Simulation summary

- Si-I, B(Si)-Al(Si), charge -1, spin 1/2, about C3v symmetry, nucleus: Si with 1 B at 2.04 Å and 3 Si at 2.39 to 2.40 Å, 2.04 Å from the atom with the most spin, mean of 3 alike: PBEsol on HSE06 geometries (remark: probably depends on the cell's size; rough, as it's sensitive to the k-mesh; the isotropic part lacks core polarization) ²⁹Si a_iso 4.75 MHz, A_dip(²⁹Si) (A∥ = A_iso + 2A_dip) -1.48 MHz